Simulation summary

Crystal & Space group & Method & Average of the 7 shortest interatomic distances from the Zn site [Å] \\
\hline
Ge2O5Zn & C2/c, no. 15 & HSE06 hybrid DFT & 2.304 \\